r2SCAN+rVV10 run on (001) Ge4SeS3 surface (Pm, no. 6), S termination above Ge, Ge, S and S and, on the other side, Se termination above Ge finished: γ_avg = 0.15 J m-2, directionally averaged mean tensile surface stress f = 0.2 N/m
r2SCAN run on Ti2Ta2C3 (C2/m), (100) surface, ending in Ta over Ti and, on the other side, ending in C over Ta finished: γ_avg = 3.47 J m-2, directionally averaged mean tensile surface stress f = 0.1 N/m
r2SCAN run on (001) Cu4Zr3Si4 surface (Immm, no. 71), ZrSi2 termination above Zr and, on the other side, Zr termination above 2 Cu finished: γ_avg = 1.88 J m-2, directionally averaged mean tensile surface stress f = 2.1 N/m
r2SCAN run on (010) FeSi4P4 surface (P1, no. 1), Si termination above P and, on the other side, P termination above Si finished: γ_avg = 1.56 J m-2, directionally averaged mean tensile surface stress f = 3.1 N/m
r2SCAN+U+rVV10 run on (101) C14H28CoN2O12 surface (P-1, no. 2), H2N (out of H5NO2) termination above 2 C (out of C2O), 2 C (out of C2H), 2 H (out of 3 H) and C and, on the other side, H (out of 3 H) termination above H (out of C2H), O (out of C2O), H3O2 (out of H5NO2) and HO finished: γ_avg = 0.29 J m-2, directionally averaged mean tensile surface stress f = 0.2 N/m
r2SCAN+rVV10 run on Cu2CdSiTe2Se2 (Fmm2), (111) surface, ending in half a plane of Cd over Se and, on the other side, ending in half a plane of Cd over Te finished: γ_avg = 0.50 J m-2, directionally averaged mean tensile surface stress f = 0.5 N/m
r2SCAN run on (100) MoSb2S surface (C2/m, no. 12), S termination above Sb and, on the other side, Sb termination above Sb, S and Sb finished: γ_avg = 0.46 J m-2, directionally averaged mean tensile surface stress f = 0.7 N/m
r2SCAN run on (110) Al4Pt13Y6 surface (Im-3m, no. 229), 2 Al termination above Pt and, on the other side, Pt termination above 4 Pt finished: γ_avg = 1.73 J m-2, directionally averaged mean tensile surface stress f = 1.1 N/m
r2SCAN run on (10-11) SrSc3B4O12 surface (R32, no. 155), half a plane of O termination above O and Sc and, on the other side, half a plane of O termination above O and O finished: γ_avg = 0.66 J m-2, directionally averaged mean tensile surface stress f = 1.4 N/m
r2SCAN run on (10-10) Ag5Eu surface (P6/mmm, no. 191), half a plane of Ag termination above 2 Ag and, on the other side, half a plane of Ag termination above EuAg finished: γ_avg = 0.90 J m-2, directionally averaged mean tensile surface stress f = 0.6 N/m
r2SCAN run on YMn4Al8 (I4/mmm), (110) surface, ending in 2 Mn over 2 Al and, on the other side, ending in 2 Al over 2 Al and YMn2 finished: γ_avg = 1.76 J m-2, directionally averaged mean tensile surface stress f = 0.7 N/m
r2SCAN+U run on MnCrGeO6 (P42nm), (100) surface, ending in 3 O over MnCrGe finished: γ_avg = 1.32 J m-2, position of filled surface states above the valence band edge = 0.53 eV, directionally averaged mean tensile surface stress f = 1.5 N/m
r2SCAN run on (001) Ba6O5F surface (C2/m, no. 12), half a plane of Ba termination above 3 O and, on the other side, half a plane of Ba termination above O2F finished: γ_avg = 0.58 J m-2, directionally averaged mean tensile surface stress f = -0.1 N/m
r2SCAN run on (0001) Zn2Au2MgSc surface (P-3m1, no. 164), Mg termination above AuZn and, on the other side, AuZn termination above Sc finished: γ_avg = 0.96 J m-2, directionally averaged mean tensile surface stress f = 0.5 N/m
r2SCAN run on (132) PtCu2O5 surface (C2/c, no. 15), half a plane of PtCu2O5 termination above PtCu2O5 and PtCu2O5 finished: γ_avg = 1.45 J m-2, directionally averaged mean tensile surface stress f = 1.0 N/m
r2SCAN run on (001) Sn3Ge surface (P-4m2, no. 115), Sn termination above Sn and Ge and, on the other side, Sn termination above Ge finished: γ_avg = 0.72 J m-2, directionally averaged mean tensile surface stress f = 0.6 N/m